Computed values

r2SCAN run on Ba3In2 in #139 finished: unscreened plasma frequency = 1.92 eV, rms band velocity at the Fermi level = 4.00 ×10⁵ m/s, product of resistivity and mean free path = 58.3 ×10⁻¹⁶ Ω m², minimum plasma energy ħω_p = 1.35 eV, largest intraband plasma frequency = 2.15 eV, ρλ product along the best axis = 46.7 ×10⁻¹⁶ Ω m²
r2SCAN run on Hf3Nb2Sn3 in #193 finished: Fermi-level density of states g(E_F) in the presence of SOC = 0.68 per eV per atom
r2SCAN+rVV10 run on C13H11ClCuN3 in Cmc21 finished: E above hull = 166 meV atom⁻¹, cohesive energy (E_coh) = 5.12 eV atom⁻¹, mass per unit volume = 1.80 g/cc
r2SCAN run on SrNi5Si2 in #71 finished: average QTAIM charge of Sr = 1.32 e, average QTAIM charge of Ni = -0.37 e, average QTAIM charge of Si = 0.26 e
r2SCAN run on LiSr2AgO4 in #123 finished: effective hole mass parallel to the ab plane = 1.1 m0, m_h* (∥ c) = 3.5 m0
r2SCAN shifted to the HSE06 gap run on YBO2Se in Cmc21 finished: long-wavelength refractive index = 1.99, electronic contribution to the dielectric constant = 3.96, refractive index n (λ = 589 nm) = 2.07, Δn(λ → ∞) = 0.257, birefringence Δn at 589 nm = 0.334, Abbe value = 16
r2SCAN+rVV10 shifted to the HSE06 gap run on C22H18N4O4 in P-1 finished: calculated optical absorption onset relative to E_g = 0.44 eV, direct optical absorption onset E_onset at 10 μm⁻¹ = 3.02 eV, 589 nm absorption coefficient due to k-conserving transitions = 0.00 per μm, η_max of an ideal 0.5 μm thick solar cell (direct transitions only) = 7.9 %
r2SCAN run on Sr3TcN3 in #148 finished: electronic DOS at the Fermi energy = 0.15 per eV per atom